* Cs4AuHCl2 (space group P2/m, no. 10): HISS theoretical widest DOS gap near the Fermi level EF 3.615 eV, theoretical highest occupied to lowest unoccupied eigenvalue gap 3.615 eV
* Sc2Zr2O7 (space group C2/m), (010) surface, 13.3 Å film: optB88-vdW EA 3.0 eV
* KLi2ScSb2 (space group C2/m, no. 12): PET-OMat-S (machine-learned potential) G_Hill 17.49 GPa, VRH Young's modulus 42.78 GPa, Poisson's ratio (Hill) 0.223, polycrystalline P-wave velocity 3.676 km/s, transverse acoustic velocity vT in polycrystalline form 2.195 km/s, elastic Debye temperature θD 244.0 K
* Zr3PdNiCuAl3 (space group P-6, no. 174): DFT-r2SCAN mean density of states in a window of roughly ±0.4 eV centred on EF 0.584 states/eV per atom
* CoPt5Ni6 (space group Immm, no. 71): PET-OMat-S (machine-learned potential) G_Hill 85.43 GPa, VRH Young's modulus 224.7 GPa, Poisson's ratio (Hill) 0.315, polycrystalline P-wave velocity 4.621 km/s, transverse acoustic velocity vT in polycrystalline form 2.402 km/s, elastic Debye temperature θD 340.7 K
* SnSb4Se7 (space group P-3m1, no. 164): r²SCAN+rVV10 cell parameter a 4.058 Å, unit cell dimension c 22.74 Å
* ordered AlAs0.6Sb0.4 (space group Cm, no. 8), substitutional Te on the As site (Te_As) (site 1 of 2), 1 in 15: DFT-HSE06 (remark: doubtful) ΔE_sub 1.3 eV
* SbAt3 (space group R-3, no. 148): rVV10 cell parameter a 7.671 Å, unit cell dimension c 20.82 Å, ρ 7.061 g/cm3, mean nearest-neighbor separation 3.152 Å, mean interlayer distance 6.939 Å
* Mg3Si2 (space group P4/mbm, no. 127): WC mean density of states in a window of roughly ±0.4 eV centred on EF 0.286 states/eV per atom
* NaCeSe2 (space group R-3m, no. 166), (11-20) slab, 12.7 Å film: DFT-PBEsol maximum local spin moment 1.002 μ_B
* Sc2W2C3 (space group C2/m, no. 12), (001) slab, 10.3 Å film: HSE12 mean density of states in a window of roughly ±0.2 eV centred on EF 0.452 states/eV per atom
* Fe4Co3Ni (space group R-3m, no. 166), neutral Co vacancy (V_Co) (site 2 of 2), 32-atom cell, from the pure elements: DFT-PBEsol formation energy 1.5 eV